Simulation summary

At the r2SCAN+rVV10 level, TaSi2(11−21) covered by Cu(001) shows a work of separation of 3.21 J/m², a work of adhesion (at most twice the metal's surface energy) of 3.21 J/m², a contact angle of 54 degrees and a spacing of 1.65 Å.
At the r2SCAN+rVV10 level, the BaNb7O9(001)/Ti2AlN(0001) interface shows a work of separation of 2.48 J/m², a shortest distance across of 2.02 Å and a contact potential of -1.64 eV.
According to r2SCAN+rVV10, the rhombohedral GeTe(11-20)/ZnTe(110) interface has a work of separation of 0.65 J/m², a shortest distance across of 2.69 Å and an interface dipole of -0.03 eV.
According to r2SCAN+rVV10, the PtAl(100)/Mg2SiO4(010) interface (remark: this method failed a lab check: work of separation) has a work of separation of 1.90 J/m².